Calculated properties

RPA@r2SCAN gives orthorhombic Cs2PdS2 (space group Immm) an enthalpy of formation of -1.13 eV/atom.
BEEF-vdW predicts that cubic Fe3Ge (space group Pm-3m) (uniaxial [111] strain of -3%, laterally clamped) has a calculated Eg of 0.00 eV.
HSE06 predicts that La2NiAs2 (space group I4/mmm) has a calculated Eg of 0.00 eV.
HSE06 gives orthorhombic AlIrS (space group Pmn21) a calculated Eg of 1.25 eV.